First-principles data

Pbcn-phase Hf0.5Zr0.5O2 supercell with substitutional doping of 3.12 Al per 100 cations and 1.56 F per 100 anions, fully relaxed, single Zr16Hf15AlO63F SQS by r²SCAN+rVV10 => effective coordination number of O 2.9, mean bond length of O 2.079 Å, effective coordination number of F 2.5, mean bond length of F 2.176 Å
polar orthorhombic (Pca21) Hf0.5Zr0.5O2 with Al on 6.25% of the cation sites and compensating vacancies on 1.56% of the O sites, Hf15Zr15Al2O63 SQS supercell, one configuration, matched to the polar phase's (001) plane at -2% biaxial strain, own lowest-energy orientation by r²SCAN+rVV10 => effective coordination number of O 3.3, mean bond length of O 2.112 Å
cerium-doped wurtzite Zn0.67Mg0.33O (4.17% of the cation sites) with 4.17% compensating cation vacancies, fully relaxed, single Zn28Mg16Ce2O48 SQS by r²SCAN+rVV10 => effective coordination number of O 3.8, mean bond length of O 1.977 Å
wurtzite AlN co-doped with Zn on 8.33% of cation sites and O on 8.33% of anion sites, fully relaxed, single Al44Zn4N44O4 SQS by r²SCAN+rVV10 => effective coordination number of O 3.4, mean bond length of O 1.900 Å
tetragonal (P42/nmc) phase of Hf0.5Zr0.5O2 doped with Sr on 6.25% of cation sites, with 3.12% of the O sites vacant for charge compensation, Hf15Zr15Sr2O62 SQS supercell, one configuration, matched to the polar phase's (001) plane at 0% biaxial strain, own lowest-energy orientation by r²SCAN+rVV10 (remark: the tetragonal cell is distorted, and is tetragonal only on average) => effective coordination number of O 3.3, mean bond length of O 2.145 Å
polar orthorhombic (Pca21) Hf0.5Zr0.5O2 with Y on 6.25% of the cation sites and compensating vacancies on 1.56% of the O sites, (111) film at 0% biaxial strain, one quasi-random Hf15Zr15Y2O63 cell by r²SCAN+rVV10 => effective coordination number of O 3.4, mean bond length of O 2.140 Å
Be/O co-substituted B1-Al0.67Sc0.33N (Be on 4.17% of cation sites, O on 4.17% of anion sites), fully relaxed, single Al30Sc16Be2N46O2 SQS by r²SCAN+rVV10 => effective coordination number of O 4.4, mean bond length of O 2.065 Å, effective coordination number of N 5.6, mean bond length of N 2.075 Å
O-deficient, La-doped monoclinic Hf0.5Zr0.5O2 (P21/c), 6.25% of cation sites holding La and 1.56% of O sites empty for charge neutrality, Hf15Zr15La2O63 SQS supercell, one configuration, matched to the polar phase's (111) plane at +2% biaxial strain, own lowest-energy orientation by r²SCAN+rVV10 => effective coordination number of O 3.3, mean bond length of O 2.135 Å
antipolar Pbca phase of Hf0.5Zr0.5O2 with Fe substituted on 18.8% of the cation sites and 4.69% of the O sites vacant for charge compensation, fully relaxed, single Hf13Zr13Fe6O61 SQS by r²SCAN+rVV10 => effective coordination number of O 3.3, mean bond length of O 2.104 Å
Hf0.5Zr0.5O2 in the tetragonal P42/nmc phase with 6.25% titanium substitution on the cation sublattice, Hf15Zr15Ti2O64 SQS supercell, one configuration, matched to the polar phase's (111) plane at +2% biaxial strain, own lowest-energy orientation by r²SCAN+rVV10 (remark: the tetragonal cell is distorted, and is tetragonal only on average) => effective coordination number of O 3.1, mean bond length of O 2.114 Å
Al0.67Sc0.33N in the wurtzite structure with 2.08% C and 2.08% O anion substitution, fully relaxed, single Al32Sc16CN46O SQS by r²SCAN+rVV10 => effective coordination number of O 3.5, mean bond length of O 1.936 Å, effective coordination number of C 3.9, mean bond length of C 2.015 Å
polar orthorhombic (Pca21) Hf0.5Zr0.5O2 with Be on 3.12% of the cation sites and compensating vacancies on 1.56% of the O sites, (001)-oriented film at -2% biaxial strain, single Zr16Hf15BeO63 special quasirandom structure by r²SCAN+rVV10 => effective coordination number of O 3.3, mean bond length of O 2.091 Å
t-ZrO2 (space group P42/nmc) co-doped with 6.25% Y and 3.12% Ti on cation sites plus 1.56% compensating V_O per O site, fully relaxed, single Zr29Y2TiO63 SQS by r²SCAN+rVV10 => effective coordination number of O 3.4, mean bond length of O 2.153 Å
t-phase HfO2 (space group P42/nmc) with 6.25 cation% Gd and 6.25 cation% Ta, fully relaxed, single Hf28Gd2Ta2O64 SQS by r²SCAN+rVV10 (remark: the tetragonal cell is distorted, and is tetragonal only on average) => effective coordination number of O 3.2, mean bond length of O 2.129 Å
t-phase HfO2 (space group P42/nmc) with 12.5 cation% Ga and 12.5 cation% Nb, fully relaxed, single Hf24Ga4Nb4O64 SQS by r²SCAN+rVV10 (remark: the tetragonal cell is distorted, and is tetragonal only on average) => effective coordination number of O 2.9, mean bond length of O 2.067 Å
polar orthorhombic (Pca21) Hf0.5Zr0.5O2 with Cd on 3.12% of the cation sites and compensating vacancies on 1.56% of the O sites, stress-free, one quasi-random Zr16Hf15CdO63 cell by r²SCAN+rVV10 => effective coordination number of O 3.4, mean bond length of O 2.137 Å